{"formula": "HfO₂ (Pca2₁)", "case": "-1% biaxial strain relative to the polar phase's (011) plane, lowest-energy orientation for this phase", "xc": "r2SCAN+rVV10", "remark": "not checked against measurements", "energy relative to the polar o-phase (Pca2_1) film [meV per formula unit]": 0.0}
{"formula": "diamond cubic Si", "sg": "Fd-3m", "case": "interstitial O, charge 0, C2 symmetry", "xc": "HSE06 at r2SCAN's lattice", "average distance between the defect O and its 2 neighbouring Si atoms in a supercell of 64 lattice sites sampled at a single k-point [angstrom]": 1.612}
{"formula": "the gas-phase dissociative ionization e⁻ + MoCl3(NMe2) → MoCl3⁺ + NMe2 + 2 e⁻", "xc": "r2SCAN-D4//ωB97X-D3(BJ)", "remark": "not checked against measurements", "thermodynamic threshold (T = 0 K) [eV]": 11.63}
{"formula": "amorphous SiO₂ surface bearing 4.1 OH groups per nm²", "case": "reaction O-H* + MoCp2H2 → O-MoH(C5H5)2* + H2 (MoCp2H2 = bis(cyclopentadienyl)dihydridomolybdenum) at a full inhibitor layer of (dimethylamino)trimethylsilane (bound by SiMe3(NMe2) + H* → SiC3H9* + C2H7N; 2.8 per nm²), less one molecule per cell,, at a gas pressure of 10 Pa, in a 1.45 nm² simulation cell", "xc": "transition-state theory on rev-vdW-DF2//r2SCAN+rVV10", "remark": "not checked against measurements; a spectator ligand has slipped on or left its metal; one patch of a glass that a learned potential made; the slab has a lower form; with estimated vibrations", "Arrhenius activation energy of the surface reaction starting from the adsorbed state at 250 °C [eV]": 2.42, "decadic logarithm of the rate coefficient in s⁻¹ for reaction out of the adsorbed state at 250 °C": -10.6, "lg(k_rev/s⁻¹), T = 250 °C": -4.9, "log10 of the reaction probability at 250 °C": -22.3}